Calculated properties

monoclinic HfO₂, N(O)–Zr(Hf) center, charge +2, spin 1/2, on the O site with 3 Hf at a mean 2.08 Å, about C1 symmetry, nucleus: O with 1 Zr at 2.07 Å and 2 Hf at 2.08 to 2.15 Å, 2.62 Å from the atom with the most spin; r²SCAN on HSE06 geometries; ¹⁷O quadrupole coupling constant: 0.59 MHz; spin-up minus spin-down electron count in the atom's Voronoi cell: 0.035 electrons